DFT results

formula  symmetry  functional  remark  ΔE_mix vs. R3c LiTaO₃ and R3c KTaO₃ [meV per atom]
KLiTa₂O₆  R3, rhombohedral  SevenNet-l3i5+D3(BJ) (machine-learned potential)  doubtful: the cell and its end members may not have kept one structure  62.53